First-principles data

rev-vdW-DF2//r2SCAN+rVV10 predicts that the reaction ZnEt2 → ZnEt* + Et* (ZnEt2 = diethylzinc) at a full inhibitor layer of butanethiol (bound by BuSH → C4H9S* + ½ H2; 5.6 per nm²), less one molecule per cell, on bare TiN(100) (1.78 nm² cell) (remark: not checked against measurements; other bonds change too; the inhibitors move aside, over an unknown barrier; the reference layer relaxed to a lower form) has an adsorbed-product state energy with respect to the isolated reactants of 0.17 eV.

rev-vdW-DF2//r2SCAN+rVV10 predicts that the reaction [C6H6N]* + HfCl4 → Cl* + [C6H6N]HfCl3 at a full inhibitor layer of aniline (bound by aniline + OH* → C6H6N* + H2O; 4.6 per nm²), less one molecule per cell, on HfO2(-111) (monoclinic, hydroxylated, terminal OH 2.3/nm², bridging OH 2.3/nm²) (1.31 nm² cell) (remark: not checked against measurements) has an adsorbed-product state energy with respect to the isolated reactants of -0.32 eV and an E(separated products) − E(separated reactants) of 0.36 eV.